compound; symmetry; theory; ΔEf [eV/atom]
CrN₂Ti; P4/mmm, no. 123; DFT-PBEsol; -1.26